Within r²SCAN-D4/SMD//B3LYP-D4, the aqueous oxidation of the Si-Si bond of SiH2-SiH2 in the ring SiH2(SiH2)5 (a cluster model of amorphous silicon) by peracetic acid (3 additional explicit water molecules, 1 M etchant, single-step oxidation) (remark: this method missed its lab check; the change with temperature is unreliable) is found to have a log10(k_Eyring/s⁻¹) per bond at 80 °C with 1 mol/L etchant of 0.2.
Within r²SCAN-D4/SMD//B3LYP-D4, the aqueous cleavage of the In-N bond of InF2(H2O)-NHIn(OH)2(H2O) (a cluster model of InN) by HCl (3 further explicit waters, etchant at 1 mol/L, its parts already together, a path on which the metal first binds the new group) (remark: this method missed its lab check; the change with temperature is unreliable; the metal has fewer neighbors than in many solids, so may react far more easily than its film; the metal may hold too few waters; ωB97M-V's barriers on metals are below measured ones; forms with a further bridge, which can be much lower, were left out) is found to have a lg(k/s⁻¹) per bond from Eyring theory at 80 °C and c(preassociated etchant) = 1 mol/L of 2.5.
Within r²SCAN-D4/SMD//B3LYP-D4, the aqueous-phase hydrolysis of the Si-Ge linkage by H3O⁺ in the SiH2(OH)-GeH3 cluster representing SiGe (microsolvated by 3 additional H2O, c(etchant) = 1 mol/L, direct path without an adduct) (remark: this method missed its lab check; the change with temperature is unreliable; probably too high, as the hydronium must stay beside the bond; ωB97M-V's barriers for Ge and SiGe are far above those from measured etch rates) is found to have a log10(k_Eyring/s⁻¹) per bond at 80 °C with 1 mol/L etchant of -7.4 and a log10(k_Eyring/s⁻¹) per bond at 160 °C with 1 mol/L etchant of -5.5.
the aqueous cleavage of the Si-H bond of SiH-H on an edge of a ten-atom cage cut from silicon and capped with H, as on a (100) face (a cluster model of silicon) by HF2⁻ (3 further explicit waters, etchant at 1 mol/L, associative path) was studied in ωB97M-V/C-PCM//B3LYP-D4 (remark: this method missed its lab check), where its log10(k_Eyring/s⁻¹) per bond at 25 °C with 1 mol/L etchant equals -4.5.
the cleavage of the In–O bond by HF in water for the InCl2(H2O)-OIn(OH)2(H2O) cluster model of In2O3 (3 additional explicit waters, etchant concentration 1 mol/L, via initial coordination of the entering group to the metal) was studied in LC-ωPBE-D3(BJ)/SMD//B3LYP-D4 (remark: this method missed its lab check; the change with temperature is unreliable; the metal has fewer neighbors than in many solids, so may react far more easily than its film; the metal may hold too few waters; ωB97M-V's barriers on metals are below measured ones; forms with a further bridge, which can be much lower, were left out), where its log10(k_Eyring/s⁻¹) per bond at 80 °C with 1 mol/L etchant equals 7.8.
Within PBE0-D3(BJ)/SMD//B3LYP-D4, the aqueous-phase H2O2/HCl oxidation of the Si–Si bond in a SiH(SiH3)(OH)-SiH3 cluster representing silicon (3 additional explicit water molecules, 1 M preassociated etchant, stepwise oxidation) (remark: this method missed its lab check; the change with temperature is unreliable) is found to have a lg(k/s⁻¹) per bond from Eyring theory at 80 °C and c(preassociated etchant) = 1 mol/L of -2.8.
the HO2⁻-mediated scission of Ti-N in TiF3-NHTi(OH)3 (oxidised-surface cluster model of Ti nitride) in water, without breaking the O-O bond of HO2⁻ (3 additional explicit waters, etchant concentration 1 mol/L, via initial coordination of the entering group to the metal) was studied in r²SCAN-D4/SMD//B3LYP-D4 (remark: this method missed its lab check; the change with temperature is unreliable; the metal has fewer neighbors than in many solids, so may react far more easily than its film; the metal may hold too few waters; ωB97M-V's barriers on metals are below measured ones; forms with a further bridge, which can be much lower, were left out), where its log10(k_Eyring/s⁻¹) per bond at 80 °C with 1 mol/L etchant equals 8.5.
Within LC-ωPBE-D3(BJ)/SMD//B3LYP-D4, the aqueous-phase reaction of H3PO4, aided by H3O⁺, with the silicon nitride model compound Si(OH)3-NHSi(OH)3 to break the Si–N bond (explicit solvation by 3 extra waters, 1 molar etchant in preassociated form, associative channel) (remark: this method missed its lab check; the change with temperature is unreliable; ωB97M-V's Si-N barriers are far below those from measured etch rates) is found to have a lg(k/s⁻¹) per bond from Eyring theory at 80 °C and c(preassociated etchant) = 1 mol/L of 3.3 and a lg(k/s⁻¹) per bond from Eyring theory at 160 °C and c(preassociated etchant) = 1 mol/L of 2.8.
the wet-chemical oxidation of the Ge-Ge bond in a Ge(GeH3)2(OH)-GeH3 cluster representing germanium by aqueous PAA (peracetic acid) (3 additional explicit water molecules, 1 M etchant, single-step oxidation) was studied in ωB97M-V/SMD//B3LYP-D4 (remark: this method missed its lab check; the change with temperature is unreliable; ωB97M-V's barriers for Ge and SiGe are far above those from measured etch rates), where its log10(k_Eyring/s⁻¹) per bond at 80 °C with 1 mol/L etchant equals -6.4.
Within PBE0-D3(BJ)/SMD//B3LYP-D4, acidic Si–O hydrolysis by H3O⁺(aq) in borosilicate glass modeled as the SiF3–OB(OH)2 cluster (1 M etchant, 3 more waters treated explicitly, associative channel) (remark: this method missed its lab check; the change with temperature is unreliable; probably too high, as the hydronium must stay beside the bond) is found to have a log10(k_Eyring/s⁻¹) per bond at 80 °C with 1 mol/L etchant of 2.3 and a log10(k_Eyring/s⁻¹) per bond at 160 °C with 1 mol/L etchant of 2.3.
the aqueous cleavage of the Si-N bond of Si(OSi(OH)3)(OH)2-NHSiH3 (a cluster model of nitride with silica on it) by H2F3⁻ (1 M etchant, 3 more waters treated explicitly, associative channel) was studied in PBE0-D3(BJ)/SMD//B3LYP-D4 (remark: this method missed its lab check; the change with temperature is unreliable; ωB97M-V's Si-N barriers are far below those from measured etch rates), where its log10(k_Eyring/s⁻¹) per bond at 80 °C with 1 mol/L etchant equals 5.5.
the aqueous cleavage of the Si-C bond of Si(OH)2-CH2 in the ring Si(OH)2CH2(SiH2CH2)2 (a cluster model of SiC or SiCO) by HF2⁻ (1 M etchant, 3 more waters treated explicitly, associative channel) was studied in PBE0-D3(BJ)/SMD//B3LYP-D4 (remark: this method missed its lab check; the change with temperature is unreliable), where its log10(k_Eyring/s⁻¹) per bond at 80 °C with 1 mol/L etchant equals -11.5.